When Ga4Sb3Bi (space group P-4m2) is calculated with PW91, the calculated HOMO-LUMO energy gap ΔEHL is 0.000 eV. When the point defect Nb_Sn (site 2 of 2) in tetragonal HgZn2Sn3P6 (space group P-4m2, tetragonal) (1 in 6) is calculated with DFT-PBE, the lattice parameter a is 4.089 Å, the lattice parameter c is 17.22 Å, the average distance from the impurity site to the 4 nearest atoms is 2.425 Å and the volume change per atom is -0.992 %. When orthorhombic Fe4Co6MnNi5 (space group Fmmm, orthorhombic) is calculated with PET-OMat-S (machine-learned potential), the elastic Debye temperature θD is 437.7 K. We ran DFT (LDA) on monoclinic AgAl3(001) (space group C2/m, monoclinic) (14.4 Å film) (remark: doubtful: it includes the strain energy of another functional's geometry) and found that its surface energy γ is 1.12 J m⁻². When orthorhombic ordered In0.75Al0.25N (space group Pmc21, orthorhombic) is calculated with DFT (LDA), the mean atomic volume is 13.8 Å³ per atom. We ran DFT-PBE on the (11-20) surface of TiTaSi2 (space group R-3m) (7.2 Å film) and found that its calculated electronic band gap is 0.00 eV. When the (100) surface of ZrCoH3 (space group Cmcm) (7.1 Å film) is calculated with DFT-PBE, the surface energy γ is 1.73 J m⁻². We ran HSEsol on the (100) surface of MgFeF4 (space group Cmmm) (10.0 Å film) and found that its maximum atom-resolved spin moment is 3.733 μB.